## monoclinic magnesium metasilicate (MgSiO₃) in C2/m, #12
rigid-ion Morse (force field) results
minimum optical phonon frequency ω_min at the Γ point (imaginary modes negative): 150.3 cm-1

## tetragonal WMo₈ intermetallic in I4/mmm, #139, biaxially strained by +1.2% in the (100) plane
EAM (force field) results
strain energy per atom: 7.149 meV atom⁻¹
avg. in-plane stress (+ = tension): 6.011 GPa